triclinic MgPb3TeS2Se (P1) / HSE06 / calculated smallest valence-to-conduction band gap at the same k-point 1.703 eV / hole effective mass m_h* harmonically averaged over directions 0.291 m₀
monoclinic C14H4S12 (P21) / GW (G₀W₀@r2SCAN) / calculated smallest valence-to-conduction band gap at the same k-point 3.000 eV